Task: estimate the DFT-PBEsol result for tetragonal VAu3 [P4/nmm] (remark: without LO-TO splitting).
Answer: ω_max(Γ) 267 1/cm

Q: What does r²SCAN+D3(BJ) give for a neutral fluorine interstitial in monoclinic Bi2Sb2SeTe5 [C2/m] (30-atom cell, from the pure elements) (remark: doubtful: it includes the strain energy of another functional's geometry)?
A: The defect formation energy is -2.2 eV.

Task: estimate the DFT (LDA) result for Zn12Sb5As3O24 [P1] (remark: doubtful: it includes the strain energy of another functional's geometry).
Answer: formation energy referenced to the P21/c phases of Zn3As2O6 and Zn3Sb2O6 6.373 meV per atom

Q: What does PET-OMat-S (machine-learned potential) give for monoclinic Ge2Sb2SeTe4 [Cm]?
A: The lowest q = 0 optical phonon frequency ν_opt (minus sign if imaginary) is -50.00 1/cm.

Q: What does MACE-MPA-0 (machine-learned potential) give for cubic Ga3FeN4 [P-43m] (remark: not the ground state)?
A: The polycrystalline shear wave velocity is 3.624 km/s and the θ_D from elastic constants is 527.8 K.

Task: estimate the WC result for the (010) surface of TiNbMoCo [Imm2] (8.5 Å film).
Answer: average DOS within approximately ±0.2 eV of the Fermi level 1.159 states/eV per atom

Q: What does DFT-r2SCAN give for antimony-site phosphorus in hexagonal Zr5Sb3As [P63/mcm] (1 in 12)?
A: The average DOS within approximately ±0.4 eV of the Fermi level is 0.522 states/eV per atom.

Task: estimate the DFT-r2SCAN result for trigonal Mg6Se2STe3 [P31m] (remark: doubtful).
Answer: m_h* (harmonic average over directions) 0.521 m0